monoclinic GeSi3C3Sn in Pm, monoclinic, at a pressure of 5 GPa by LDA -> lattice constant a 5.580 Å, lattice constant b 3.271 Å, lattice constant c 5.795 Å, density 4.892 g/cm³, mean distance to the nearest neighbour 1.950 Å, shortest distance from C to its first shell of neighbours 1.849 Å